Computed values

Compound	Symmetry	Case	Functional	Remark	Result
rocksalt TaC	-	Ta-site Co (Co_Ta)	DFT (r2SCAN)	not checked against measurements	one third of the trace of the isotropic elastic dipole tensor, Tr(P)/3 (positive if the defect expands the lattice) -3.9 eV
a parallel bilayer of GeI2 in AbC BcA stacking	-	sites lettered from the bottom, anions in capitals	rev-vdW-DF2	not checked against measurements	VBM relative to the vacuum level above -5.979 eV; E_CBM − E_vac (top side) -3.943 eV
bare Mo(110)	-	Br atom (in Br4Ti; bonded to Ti, and to 3 Mo of the surface; one of 2 alike) of reacted TiBr4 (split into Br2Ti (on Mo) and 2 × Br (on Mo)), coverage 0.89 per nm²	r2SCAN ΔSCF on r2SCAN+rVV10 geometries	not checked against measurements; other products may be lower	ΔBE(Br 3d5/2) vs. Br bonded to Ti in TiBr4(g) (adsorbate-free surface work function Φ added) -1.53 eV; Br 3d5/2 BE shift, initial-state part (adsorbate-free surface WF added, reference: Br bonded to Ti in gas-phase TiBr4) 0.96 eV; Br 3d5/2 BE shift due to final-state effects, referenced to Br bound to Ti in TiBr4 vapor (WF of the adsorbate-free surface added to the BE) -2.49 eV
amorphous In-Zn mixed oxide with a molar In-to-Zn ratio of 1:1	-	O atom (bonded to 3 In and 1 Zn; 2.50 Å from the defect) at an O vacancy holding two H (charge 0; as two H on metals; the missing O was bonded to 3 In and 1 Zn; nearest metals Zn at 1.9 Å, In at 2.1 Å, In at 2.2 Å, In at 2.8 Å and In at 3.0 Å)	HSE06 on r2SCAN geometries	such values missed their lab check; a learned potential made the glass	NQCC C_Q for ¹⁷O 2.47 MHz
clean (0001) facet of α-phase Al2O3	-	ordered monolayer of the phosphonic acid C11H26NO3P (R-PO(OH)2 → RPO3H* + H*, R = 11-aminoundecyl, H* on a surface anion), 3.41 molecules/nm², 2 per cell	optB88-vdW on rev-vdW-DF2 geometries	not checked against measurements; protons moved, so the layer isn't quite the equation's product; includes a rearrangement of the surface	reaction energy per molecule relative to the uncoated surface and gas-phase molecules (negative = favorable) -5.00 eV
alpha-quartz SiO2	P3221	Hf on Si's site next to Mg on Si's site, charge -1, spin 1/2, about C1 symmetry, nucleus: Si with 4 O at 1.58 to 1.64 Å, 3.32 Å from the atom with the most spin	hybrid DFT (HSE06)	HSE06, which gave the structure, may spread the hole too far; the isotropic part lacks core polarization	²⁹Si A-tensor principal component of least magnitude 7.25 MHz; ²⁹Si hyperfine parameter A_2 (principal values ordered by magnitude) 9.11 MHz; largest-magnitude principal value of the ²⁹Si hyperfine tensor 10.1 MHz
rutile TiO2	P42/mnm, no. 136	Ti-site Ni (Ni_Ti), charge +1, spin 1/2, about C1 symmetry, nucleus: O with 1 Ni at 1.88 Å and 2 Ti at 1.90 to 2.10 Å, 2.6 Å from the atom with the most spin	DD-PBE0 on HSE06 geometries	this charge is never the stable one; the ground state is unsure	isotropic hyperfine parameter a for ¹⁷O -4.15 MHz; anisotropic ¹⁷O hyperfine coupling constant b (A∥ = a + 2b) -5.90 MHz; quadrupolar coupling constant χ of oxygen-17 -7.28 MHz; integrated spin magnetization in the atom's Voronoi volume 0.028 electrons
CoH(PF3)* on Co/Si-terminated CoSi2(110)	-	-	rev-vdW-DF2	-	cobalt–hydrogen bond length in the adsorbate 1.71 angstrom
hexagonal La2O3	P-3m1, no. 164	complex of La-site Al and an O-site vacancy (Al_La–V_O), charge +2, on the O site with 6 La at 2.73 Å and the O site with 4 La at 2.37 to 2.45 Å, atom: Al with 4 O at 1.80 to 1.82 Å, part of the defect	DFT (r2SCAN)	-	Al Bader charge q (ground state) 2.46 e
bare monoclinic HfO2(-111)	-	N atom (bonded to 2 C and Hf, and to Hf of the surface; N-C 1.46 to 1.48 Å, N-Hf 2.34 Å, N-surface Hf 2.38 Å) of intact adsorbed HfCp(NMe2)3, coverage 0.76 per nm²	r2SCAN ΔSCF on r2SCAN+rVV10 geometries	not checked against measurements	N 1s binding-energy shift relative to gas-phase HfCp(NMe2)3 (N bonded to 2 C and Hf), averaged over 3 atoms of this kind 0.39 eV; initial-state term of the N 1s BE shift, ref. N bonded to 2 C and Hf in gaseous HfCp(NMe2)3 (average of 3 such atoms) 1.47 eV; ΔE_FS, final-state part of the N 1s CLS referenced to N bound to 2 C and Hf in gaseous CpHf(NMe2)3, mean of 3 such atoms -1.08 eV
W2N	I41/amd	free-standing 0.43 nm thick (100) film, 2 atomic layers, 300 K, current along [001]	DFT (r2SCAN)	not checked against measurements	ballistic conductance per unit width at E − E_F = -0.2 eV 5.49 G₀/nm; ballistic conductance per unit width at E − E_F = -0.1 eV 5.55 G₀/nm; ballistic conductance per unit width at E − E_F = +0.1 eV 4.43 G₀/nm; ballistic conductance per unit width at E − E_F = +0.2 eV 3.21 G₀/nm
ScF3(100) at its fivefold site	-	reaction Sc(CF3COO)2* + F* → Sc vacancy + ScF(CF3COO)2(g) at a top Sc atom (originally bonded to 5 F), 1.62 nm² surface cell	HSE06-D3(BJ)//r2SCAN+rVV10	not checked against measurements; a state may be metastable; includes a rearrangement of the surface; the vacancy's form may be peculiar to r2SCAN+rVV10	energy cost of releasing the etch product from the surface into the gas phase 6.15 eV
Al substituting for Si at the (131) twin boundary in C54 TiSi2	-	1.37 solute atoms per nm², with a the shortest axis and c the longest	r2SCAN + Landauer transport	this method missed its lab check on pure metals' clean boundaries; may not be converged	excess specific resistance relative to the clean boundary -0.22 fΩ m²; resistance-area product 1.72 fΩ m²; 1 − T̄ (T̄ = mean electron transmission probability) 51.7 %; G/A (Landauer) 0.3011 ×10¹⁵ S/m²
a 6-atom Bi cluster on monolayer WS2	-	lowest form found, unreacted with the surface	DFT (PBEsol)	the same calculation in r2SCAN+rVV10 missed its lab check	energy per atom to break the cluster up completely into isolated adatoms on the surface 2.21 eV; dissociation energy for loss of one atom as an isolated adatom 2.71 eV; E_b = (E_slab + n E_atom − E_cluster/slab)/n 2.44 eV; energy required to break up into separate 4- and 2-atom clusters on the surface 1.50 eV; energy required to break up into separate 3- and 3-atom clusters on the surface 2.75 eV
NO adsorbed on Al-terminated D023-ZrAl3(110)	-	-	RPBE//rev-vdW-DF2	the same calculation in rev-vdW-DF2 missed its lab check on binding energies; some starts fell apart, so it may be short-lived	harmonic free energy of adsorption at 10 Pa and 200 °C -0.95 eV; harmonic free energy of adsorption at 10 Pa and 300 °C -0.69 eV; harmonic free energy of adsorption at 10 Pa and 400 °C -0.43 eV
hydrogen interstitial defect in amorphous In-Ga-Zn oxide of metal composition In:Ga:Zn = 10:1:1	-	177-atom model no. 6	HISS	a learned potential made the glass; the activation energy is too high, to judge by measurements	long-range E_m from the lowest-energy site in the +1 charge state 1.51 eV
glassy La2Si2O7	-	reaction Si-O + NH3 → Si-NH2 + H-O of one molecule with one Si-O bond, averaged over 2 representative bonds	rev-vdW-DF2 on r2SCAN+rVV10 geometries	barely checked against measurements; a learned potential made the glass; probably about 0.2 eV too low, to judge by coupled cluster on molecules; the search is unsure in glasses with a metal; at some sites the attacked bond doesn't fully break; a higher saddle may lie on the way; includes the molecule's move from another atom, where it may react more easily	energy barrier relative to the most stable pre-reaction complex at the bond 1.71 eV
heavily cadmium-doped AlSb (F-43m, 1.1×10²¹ dopant atoms/cm³ on 6.25% of the aluminum sites)	-	neutral dopants in a periodic supercell, lattice constants fixed at the undoped r2SCAN+rVV10 values, without SOC	DFT (r2SCAN)	the same calculation in HSE06 missed its lab check	calculated band gap change of the undoped host at the same hole concentration in a jellium background 0.034 eV; m*_h,opt of the undoped host at matched carrier density with jellium compensation 0.446 m_0; unscreened intraband plasma energy ħω_p of the undoped host cell charged with an equal number of holes in jellium 1.82 eV
wurtzite ZnO	P63mc	Ag on Zn's site next to Na on Zn's site, in its lowest form at each charge	DFT (r2SCAN)	a doubtful electronic state; not checked against measurements	trap level E_t − E_v (0/-) 0.23 eV; ∂(ε(0/-1) − E_VBM)/∂P -1 meV/GPa; pressure coefficient of the energy separation from the (0/-1) level up to the CBM 12 meV/GPa
Al0.25Ga0.75N with SiO2 films on its polar faces	-	Ga dangling bond (backed by three N) with added F (charge 0; 0.2 Å into the Al0.25Ga0.75N from the interface at the metal face (0001) of Al0.25Ga0.75N; nearest its centre are F at 1.0 Å, Ga at 1.0 Å and N at 2.0 Å) in a stack	PBEsol on HSE06 geometries	atoms' shifts narrowly missed their lab check; one small model of the interface	defect-induced initial-state Ga 2p CLS of a single atom at 1.0 Å from the centre of the defect 0.76 eV; defect-induced initial-state N 1s CLS of a single atom at 2.0 Å from the centre of the defect 0.05 eV; defect-induced initial-state N 1s CLS of a single atom at 2.1 Å from the centre of the defect 0.00 eV; defect-induced initial-state Ga 2p CLS of a single atom at 2.4 Å from the centre of the defect -0.23 eV; defect-induced initial-state Al 2p CLS of a single atom at 2.5 Å from the centre of the defect 0.12 eV; defect-induced initial-state N 1s CLS of a single atom at 2.8 Å from the centre of the defect 0.46 eV
gaseous MgCl(OMe)	-	name: chloro(methoxo)magnesium	G0W0@ωB97X-D3(BJ)//ωB97X-D3(BJ)	not checked against measurements	negative of the energy of occupied level 2 relative to vacuum, counted from the highest, degenerate levels grouped 11.6 eV; negative of the energy of occupied level 3 relative to vacuum, counted from the highest, degenerate levels grouped 12.7 eV; negative of the energy of occupied level 4 relative to vacuum, counted from the highest, degenerate levels grouped 15.1 eV; negative of the energy of occupied level 5 relative to vacuum, counted from the highest, degenerate levels grouped 15.3 eV; negative of the energy of occupied level 6 relative to vacuum, counted from the highest, degenerate levels grouped 21.8 eV; negative of the energy of occupied level 7 relative to vacuum, counted from the highest, degenerate levels grouped 24.1 eV
amorphous In-Ga-Zn oxide (In:Ga:Zn = 2:1:3)	-	O atom (bonded to 3 In and 1 Ga; 3.14 Å from the defect) at an O vacancy (charge 0; the missing O was bonded to 1 Ga and 3 Zn; nearest metals Ga at 1.6 Å, Zn at 1.7 Å, Zn at 1.9 Å, Zn at 2.4 Å and Zn at 3.4 Å)	LAK on r2SCAN geometries	such values missed their lab check; a learned potential made the glass	NQCC C_Q for ¹⁷O 2.28 MHz
hydroxyl-covered β-Ga2O3(010) surface bearing 5.8 terminal and 5.8 bridging OH groups nm⁻²	-	reaction O-ZnMe* + H2O → O-Zn(OH)* + CH4 (co-reactant's ligand exchange; following O-H* + ZnMe2 → O-ZnMe* + CH4; the grafted Zn is bonded to one O and two OH of the surface), 1.37 nm² surface cell	transition-state theory on HSE06-D3(BJ)//r2SCAN+rVV10	r2SCAN+rVV10 missed its lab check on barriers	lg(k/s⁻¹), adsorbed state → TS, at 300 °C 3.2; lg(k/s⁻¹), adsorbed state → TS, at 400 °C 4.6
otherwise clean (001) surface of InAs in the β2(2×4) structure	-	reaction Cl* → Cl(g) (desorption of a radical) at a surface In atom at the trench's edge, next to an unterminated As atom, 2.96 nm² supercell	rev-vdW-DF2//r2SCAN+rVV10	not checked against measurements	energy cost of desorption 2.67 eV